Simulation summary

RPBE on rescaled rev-vdW-DF2 geometries gives H out-diffusion at the Mo(111) surface (H coverage 15.5 nm⁻² (8 per cell), least strongly bound atom, lowest-energy site at depth 2.15–4.3 Å → lowest-energy subsurface site at depth ≤ 2.15 Å, others stay on the surface) (remark: not checked against measurements; the saddle leads to a state with another adatom moved) an overall barrier (without zero-point energy) of 0.24 eV.
r2SCAN-D4//ωB97X-D3(BJ) gives the product complex of the gas-phase protolysis Al(CH3)2Cl + HBr → Al(CH3)2Br + HCl (singlet) (remark: not checked against measurements) an enthalpy at 298 K relative to the separated reactants of -27.6 kJ/mol.
LAK on r2SCAN geometries predicts that an In atom (bonded to 5 O; 2.18 Å from the defect) at an O vacancy (charge 0; the missing O was bonded to 2 In and 1 Zn; nearest metals Zn at 1.3 Å, In at 2.1 Å, In at 2.2 Å, Ga at 2.9 Å and Ga at 3.0 Å) in amorphous In-Ga-Zn-O (In:Ga:Zn = 2:1:3) (remark: such values missed their lab check, which had only other elements; a learned potential made the glass) has a quadrupole coupling C_Q of ¹¹⁵In of -255 MHz.
PBEsol gives a (001) superlattice composed of the perovskites SrTiO3 and CaTiO3 (1 and 3 cation planes in turn, stress-free, space group Pmc21) (remark: not checked against measurements) a lowest zone-center optical phonon (80-atom cell, no LO-TO splitting) of 67 cm-1 and a highest zone-center optical phonon (80-atom cell, no LO-TO splitting) of 810 cm-1.
HSE06 predicts that a Zr–Zn defect pair (Zr_Al–Zn_Al) in corundum (aluminium oxide) (charge -1, spin 1/2, about C1 symmetry, nucleus: Zr with 6 O at 1.96 to 2.23 Å, part of the defect and with the most spin) (remark: hardly checked against measurements for such a metal; much of the isotropic part may be the PAW potential's error; the isotropic part is numerically unsure by about 3 MHz; the orbital term is left out, and may be large; the isotropic part lacks core polarization) has an isotropic ⁹¹Zr hyperfine coupling a of 137 MHz.
ωB97M-V//ωB97X-D3(BJ) gives the rearranged Mn(SiH3)(CO)4⁺ cation dissociating in the gas phase to neutral Mn(CO)4 and SiH3⁺ (remark: not checked against measurements; a ground state's spin is unsure) a dissociation energy at 0 K of 3.15 eV.
rev-vdW-DF2//r2SCAN+rVV10 predicts that the etch step (*N)2SiCl2 + HF(g) → (*N)SiCl2F + *NH (HF breaking the Si-N back bond; once the site has reacted with 1 HCl; the site also has a dative bond to *NH2) on β-Si3N4(0001) with Cl and NH coverages of 6.0 and 6.0 nm⁻² (simulation cell of 1.50 nm²) (remark: not checked against measurements; includes the relief of any strain from the step before; other bonds change too) has a reaction energy (from the separated reactants to the product) of -1.77 eV.
rev-vdW-DF2 gives the band of the C-Si stretch of SiH2 bonded to C and Cl (mixed with the Si-C stretch of C bonded to four Si; one mode per cell) at the reacting site after the step SiH2Cl2(g) → SiH2Cl* + Cl* (at the two atoms of one dimer (bare Si and bare C)) on otherwise H-covered Si(001)-2×1 (2.4 nm² cell) (remark: the product may have lower forms) a harmonic wavenumber of 756 cm-1.
r2SCAN on HSE06 geometries predicts that a Fe–Cl defect pair (Fe_Ga–Cl_O) in beta-gallia in C2/m, no. 12 (charge +1, spin 5/2, on the O site with 3 Ga at a mean 1.91 Å and the Ga site with 6 O at a mean 2.00 Å, about C1 symmetry, nucleus: Fe with 5 O at 1.93 to 2.13 Å and 1 Cl at 2.40 Å, part of the defect and with the most spin) has a net spin on the atom (in its Voronoi cell) of 4.160 electrons.
r2SCAN predicts that the Ru_Ni–O_Ni pair (with O off-center) in nickel monoaluminide in Pm-3m, no. 221 (CsCl-type, supercell with 108 lattice sites) (remark: not checked against measurements; may include binding to the vacancy beside O; only an order of magnitude, with no vibrational entropy) has a log10 of the equilibrium pairing constant (the pairs' concentration over the product of the lone atoms', all per host atom, in dilute solution at 100 °C) of 2.7 and a log10 of the equilibrium pairing constant (the pairs' concentration over the product of the lone atoms', all per host atom, in dilute solution at 400 °C) of 2.1.
r2SCAN predicts that a free-standing wire, 1.26 nm across and running along [111], of ScAl in Pm-3m, no. 221 (Al19Sc19 per period, 38 atoms in total) (remark: partly reconstructed from the ideal cut; magnetic here, unlike the bulk, perhaps spuriously; functionals differ widely on its moments) has a largest atomic magnetic moment of 0.18 μB, a lowest atomic magnetic moment (negative if opposed to the largest) of -0.14 μB and a net sum of the atomic magnetic moments (per 38-atom cell) of 2.13 μB.
rev-vdW-DF2 predicts that the band of the Mo-N stretch of NH bonded to two Hf and Mo (mixed with the skeletal bend at Hf bonded to N and five O; one mode per cell) at the reacting site after the step N-H* + MoO2Cl2 → N-MoO2Cl* + HCl on aminated monoclinic HfO2(001), with 3.8 bridging NH2 and 3.8 bridging OH per nm² (1.1 nm² cell) (remark: the product may have lower forms) has a mean length of the stretching bonds of 2.069 Å.
r2SCAN ΔSCF on r2SCAN+rVV10 geometries gives an O atom (in C6H18N3O3Zr; bonded to H and O; donating an H bond to O) of the adsorbed product of the step O-Zr(NMe2)3* + O3 → O-Zr(NMe2)2(NMeCH2-OOOH)* (earlier: Zr(NMe2)4 binds at O-H and loses NMe2 as HNMe2) on (101) surface of α-cristobalite SiO2 with a single-silanol density of 4.9 nm⁻² (adsorbate coverage of 0.61 per nm²) (remark: not checked against measurements; the product may have lower forms) an initial-state part of the O 1s shift (relative to O bonded to O in gaseous O3) of -1.02 eV.
r2SCAN+rVV10 gives La-doped polar orthorhombic ZrO2 (Pca2₁) with La on 6.25% of cation sites and charge-compensating vacancies on 1.56% of O sites ((111) thin film, in-plane biaxial strain -2%, one Zr30La2O63 quasirandom supercell, homogeneous ferroelectric switching along the polar/spacer layer-exchange path) (remark: this method missed its lab check; real films switch at far lower fields) an intrinsic coercive field from the path's steepest slope (forward) of 5.9 MV/cm and an intrinsic coercive field from the path's steepest slope (backward) of 2.8 MV/cm.
r2SCAN gives an As dangling bond (backed by one As, one Ga and one In) with added NH2 near the interface of Al2O3 on As-terminated In0.5Ga0.5As(001) (0.9 Å into the In0.5Ga0.5As from interface 1, the upper As-terminated (001) face of In0.5Ga0.5As against Al2O3) (remark: one site in one model; the passivant also bonds to other atoms; its depth differs with its charge; this method missed its lab check) a N-H bond length (charge state 0) of 1.022 Å, a harmonic N-H stretch wavenumber (charge state 0) of 3404 cm-1, an anharmonic N-H stretch wavenumber (charge state 0) of 3238 cm-1, a harmonic N-D stretch wavenumber (charge state 0) of 2487 cm-1 and an anharmonic N-D stretch wavenumber (charge state 0) of 2399 cm-1.
r2SCAN predicts that a vacancy–Al defect pair (Va_N–Al_Si) in sinoite (disilicon dinitride oxide) (minimum-energy configuration at every charge state) (remark: the supercell may bias an open shell's anisotropy; not checked against measurements) has a lowest principal value of the elastic dipole (positive if it expands the crystal) (charge -1, Fermi level at the valence band top) of -4.8 eV, a middle principal value of the elastic dipole (positive if it expands the crystal) (charge -1, Fermi level at the valence band top) of 7.1 eV and a highest principal value of the elastic dipole (positive if it expands the crystal) (charge -1, Fermi level at the valence band top) of 14.6 eV.
PBEsol on HSE06 geometries gives a Ti–F defect pair (Ti_Hf–F_O) in zircon-type hafnium(IV) silicate (charge -1, spin 1, about Cs symmetry, nucleus: Si with 4 O at 1.60 to 1.63 Å, 3.51 Å from the atom with the most spin) a net spin on the atom (in its Voronoi cell) of 0.007 electrons.
optB88-vdW//rev-vdW-DF2 gives the reaction HCHO* → CH2* + O* on Ru(0001) precovered with 1.3 dmpd per nm² (1.59 nm² cell, dmpd: 2,4-dimethylpentadienyl) (remark: the same calculation in rev-vdW-DF2 missed its lab check on clean surfaces' barriers) an activation barrier from the adsorbed reactant of 1.09 eV and a reverse activation barrier from the separately adsorbed products of 1.99 eV.
rev-vdW-DF2 gives the surface step SiF2N(CH3)2* → N(CH3)2* + SiF2* on silicon/titanium-terminated C54-TiSi2(131), cell axes a < b < c (remark: this method missed its lab check) an activation barrier from the adsorbed reactant of 0.51 eV.
HSE06 gives Er on Ta's site in ferroelectric LiTaO3 in R3c (with the pure elements as reservoirs) (remark: a hybrid suits this metal reservoir poorly; the guest's 4f shell is frozen; not checked against measurements) a formation energy with Fermi level in mid gap of 1.78 eV, a most stable charge with Fermi level in mid gap of -2 e, a formation energy with Fermi level at valence band top (charge +4) of 0.77 eV, a formation energy with Fermi level at valence band top (charge +3) of 1.00 eV, a formation energy with Fermi level at valence band top (charge +2) of 1.91 eV and a formation energy with Fermi level at valence band top (charge -2) of 7.21 eV.
LAK on r2SCAN geometries predicts that an O atom (bonded to 2 In and 2 Ga; 3.71 Å from the defect) at interstitial H (charge -1; as H on metal; nearest metals Zn at 1.6 Å, Zn at 1.8 Å, Zn at 2.9 Å, In at 3.3 Å and Ga at 3.5 Å) in amorphous In-Ga-Zn-O (In:Ga:Zn = 1:2:1) (remark: such values missed their lab check; a learned potential made the glass; usually not the lowest form at this charge; includes a lasting rearrangement of the glass) has a quadrupole coupling C_Q of ¹⁷O of 2.69 MHz.
optB88-vdW//rev-vdW-DF2 gives the reaction SiF2CH3* → SiFCH3* + F* on Si-terminated Mo5Si3(110) (remark: not checked against measurements) a reaction energy (each species adsorbed separately) of 0.16 eV.
r2SCAN+rVV10 gives the reaction O-H* + O-AlCl2* → (O)2AlCl* + HCl (later ligand exchange; following O-H* + AlCl3 → O-AlCl2* + HCl; the grafted Al is bonded to one O and two OH of the surface) on non-crystalline Ta2O5 with 4.7 surface OH per nm² (A = 1.27 nm² per surface cell) (remark: not checked against measurements; one patch of a glass that a learned potential made) a reaction energy (to the separated products) of 1.45 eV, a reaction energy (to the adsorbed products, before desorption) of 1.11 eV and a desorption energy of the gaseous product of 0.35 eV.
ωB97M-V/SMD//B3LYP-D4 gives the second transition state in the aqueous cleavage of the Si-F bond of Si(OH)3-F by acid hydrolysis with H3O⁺ (4 further explicit waters, etchant at 1 mol/L, associative path; at this point: Si-F breaks and 3 H transfers) a Si-F Wiberg bond order (bond to the leaving group) of 0.20, an intrinsic atomic orbital charge on the central Si of 1.92 e and an intrinsic atomic orbital charge on the leaving F of -0.63 e.